First-principles data

HSE06 hybrid DFT gives the Ti_Si–O_i pair in 4H-SiC (in its lowest form at each charge) (remark: a charge isn't stable at this strain; not checked against measurements) a (+1/0) charge transition level above the VBM at -2% biaxial strain in the (001) plane of -0.527 eV. HSE06 hybrid DFT predicts that the Ca_Ga–P_N pair in wurtzite GaN (in its lowest form at each charge) (remark: its two charges lie on unlike sites or axes; a charge isn't stable at this strain; not checked against measurements) has a (+1/0) charge transition level above the VBM at -2% biaxial strain in the (001) plane of 1.546 eV and a defect level E(+1/0) − Ev in the most stable orientation, uniaxially stressed along [100] to -1% strain of 1.225 eV. HSE06 hybrid DFT predicts that the Ge_Al–Hf_Al pair in corundum (Al2O3) (in its lowest form at each charge) (remark: the supercell may bias an open shell's anisotropy; a charge isn't stable at this strain; not checked against measurements) has a (-1/-2) charge transition level above the VBM at -2% biaxial strain in the (001) plane of 7.191 eV.